{"compound": "Y2SnC (11-20)", "space_group": "P6_3/mmc, no. 194", "system": "3.6 Å film", "method": "GGA-PBEsol", "theoretical band gap Eg [eV]": 0.0}